Calculated properties

Compound & System & Functional & Remark & Result \\
\hline
stack of two antiparallel HfSe2 monolayers slipping from the AbC AcB to the AbC BaC stacking sequence & anion sites in capitals, lowest plane first, at a biaxial strain of +4% & rev-vdW-DF2 & not checked against measurements & a (constrained to the lattice constant of an identically strained monolayer) 3.883 Å; change in the potential step ΔV = V(vacuum above) − V(vacuum below) -91.6 mV; switchable 2D polarisation (half the magnitude of the change in vertical dipole per unit area) 0.405 pC/m; 2D elastic stiffness c11 (single layer) 56.4 N/m; 2D elastic stiffness c12 (single layer) 5.7 N/m \\
parallel bilayer InSe sliding from the AbbA BccB to the AbbA CaaC configuration & at 2 GPa vertical pressure, sites listed from the bottom up, capitals for anions & optB86b-vdW & not checked against measurements & lattice const. (fixed to the 1L value) 4.022 Å; change in the potential step ΔV = V(vacuum above) − V(vacuum below) 29.6 mV; switchable 2D polarisation (half the magnitude of the change in vertical dipole per unit area) 0.131 pC/m; 2D elastic stiffness c11 (single layer) 52.7 N/m; 2D elastic stiffness c12 (single layer) 14.4 N/m \\
0°-aligned BN bilayer undergoing interlayer slip from Ab-Bc to Ab-Ca stacking & at 0.5 GPa vertical pressure, sites listed from the bottom up, capitals for anions & LDA & not checked against measurements & lattice const. (fixed to the 1L value) 2.489 Å; change in the potential step ΔV = V(vacuum above) − V(vacuum below) -341.1 mV; switchable 2D polarisation (half the magnitude of the change in vertical dipole per unit area) 1.510 pC/m; activation energy for interlayer sliding 5.44 meV per unit cell; areal sliding energy barrier 1.014 meV/Å^2; ideal interlayer shear strength 351 MPa \\
antiparallel bilayer of Bi2Se3 on InSe sliding from AbbA BaCbA to AbbA CbAcB stacking & stacking written from the bottom layer up, anion sites capitalized, lattice mismatch fully accommodated by strain & r2SCAN+rVV10 & not checked against measurements & in-plane lattice constant 4.071 Å; isotropic in-plane strain imposed on the InSe layer 1.66 %; isotropic in-plane strain imposed on the Bi2Se3 layer -1.35 %; change in the potential step ΔV = V(vacuum above) − V(vacuum below) -17.7 mV; switchable 2D polarisation (half the magnitude of the change in vertical dipole per unit area) 0.078 pC/m; interlayer binding energy (in AbbA CbAcB stacking) 16.25 meV/Å² \\
5-layer MoSe2 film in the AbA/BcB/CaC/AbA/BcB configuration & site letters run upward through the stack, cations lowercase and anions uppercase & optB86b-vdW & not checked against measurements & lattice const. (fixed to the 1L value) 3.291 Å; interlayer binding energy E_b per interface 24.98 meV/Å^2; electrostatic potential of the top vacuum region relative to the bottom one -209.9 mV; out-of-plane polarization P_2D (positive upward) -1.858 pC/m \\
4L-WSe2 in the AbA/CaC/BcB/CbC configuration & site letters run upward through the stack, cations lowercase and anions uppercase & LDA & not checked against measurements & lattice const. (fixed to the 1L value) 3.252 Å; electrostatic potential of the top vacuum region relative to the bottom one 131.6 mV; out-of-plane polarization P_2D (positive upward) 1.165 pC/m \\
stack of α-In2Se3-type Ga2Se3 (fourfold side down), α-In2Se3-type Ga2Se3 (fourfold side down) and α-In2Se3-type Ga2Se3 (fourfold side up) (bottom to top) in AbBcA BaAcB AcBbA stacking & site letters run upward through the stack, cations lowercase and anions uppercase & r2SCAN+rVV10 & not checked against measurements & lattice const. (fixed to the 1L value) 3.776 Å; magnitude of the electrostatic potential step across a lone α-In2Se3-type Ga2Se3 layer on this lattice 1.285 V; interlayer binding energy E_b per interface 16.68 meV/Å^2; electrostatic potential of the top vacuum region relative to the bottom one -1177.6 mV; out-of-plane polarization P_2D (positive upward) -10.427 pC/m \\
van der Waals stack of 5 MoS2 sheets in the order AbA, BcB, AbA, BaB, AbA & site letters run upward through the stack, cations lowercase and anions uppercase & r2SCAN+rVV10 & - & lattice const. (fixed to the 1L value) 3.171 Å \\